S₄TeZr, neutral vacancy on the Te sublattice (VTe) in a sheet, supercell of 36 atoms | HSE06 hybrid DFT | conduction band minimum below the vacuum level: 6.56 eV
As₂In₅NP₂(010) surface (Cm), 8.2 Å thick film | GGA-PBEsol | conduction band minimum below the vacuum level: 4.24 eV
RbAgC2 (P4/mmm), (110) surface, 12.6 Å film | HSE06 hybrid DFT | conduction band minimum below the vacuum level: 2.05 eV
InGa2BAs4 (Cm), (010) surface, 3.9 Å film | GGA-PBEsol | conduction band minimum below the vacuum level: 3.97 eV
Hf3Ti2S4Se6, sheet | r2SCAN meta-GGA | conduction band minimum below the vacuum level: 5.35 eV
CdHgTe₅Zn₃(112̄0) surface (R3m), 6.6 Å thick film | BEEF-vdW | conduction band minimum below the vacuum level: 4.04 eV
K2CdGeSe4, (100) film, about 8 Å thick (on the ordered crystal's own axes) | HISS+SOC | conduction band minimum below the vacuum level: 3.54 eV
Br₂Li₄NNa(112̄0) surface (R3̄m), 9.5 Å thick film | r²SCAN+D3(BJ)-ATM | conduction band minimum below the vacuum level: 1.76 eV
GaInPSb(100) surface (Pmm2), 6.3 Å thick film | HSE06 hybrid DFT | conduction band minimum below the vacuum level: 4.45 eV
MoO₄Zn(001) surface (P2/c), 4.9 Å thick film | DFT-LDA | conduction band minimum below the vacuum level: 5.09 eV
Cs₂F₆IrK(110) surface (Fm3̄m), 6.4 Å thick film | GGA-PBEsol | conduction band minimum below the vacuum level: 1.62 eV
As₃BiS₆ (P2₁/m), freestanding sheet, 1L | HSE06+D3 | conduction band minimum below the vacuum level: 4.25 eV